ordered ZnTe<sub>0.5</sub>Se<sub>0.5</sub> (P-4m2); r2SCAN+rVV10; volume per atom 25.2 Å^3/atom
NaAlPo2 (I4/mcm); r2SCAN shifted to the HSE06 gap + spin-orbit coupling; index of refraction at 589 nm for light polarized perpendicular to the c-axis 3.68; refractive index along the c axis at 589 nm 4.48
TiPdCu (Pnma); r2SCAN; position of the reflectivity dip 430 nm; reflectivity at the dip wavelength 47 %
C8H8CdN6S2 (P21/c); r2SCAN+rVV10; shear modulus 7.6 GPa; elastic modulus 19.6 GPa; Poisson's ratio 0.30; density ρ 2.07 g cm⁻³; B 15.7 GPa; A<sub>U</sub> 0.94